crystal & space group & case & functional & calculated bandgap energy [eV] \\
\hline
Ni-Ag-Cu compound NiAgCu2 & R3m, rhombohedral & (11-20)-oriented surface, 5.3 Å slab & PBEsol & 0.00 \\